Simulation summary

Crystal, Space group, Functional, Heat of formation [eV atom⁻¹]
SrNiGa3, "I4mm, #107", DFT (r2SCAN), -0.5
Ag2Au4Al, "Cmmm, #65", DFT (r2SCAN), -0.1
C8H12I2N4Se2, P-1, r2SCAN+rVV10, -0.1
Ca2Mg3H10, C2/m, DFT (r2SCAN), -0.4
PbSnSe2, "P4/mmm, #123", r2SCAN+rVV10, -0.5
Sr4AlNbO8, "P2_1/c, #14", DFT (r2SCAN), -3.2
Ag5BiSe6, "C2/m, #12", DFT (r2SCAN), -0.1
Cs3BaCa2Cl9, "P-3m1, #164", r2SCAN+rVV10, -2.7
LaMgCuZn, "F-43m, #216", DFT (r2SCAN), -0.2
LiYPtGe, "F-43m, #216", DFT (r2SCAN), -0.9
BaLaNiSe3, "Cmcm, #63", r2SCAN+rVV10, -1.8
WFe4Pd, F-43m, DFT (r2SCAN), 0.1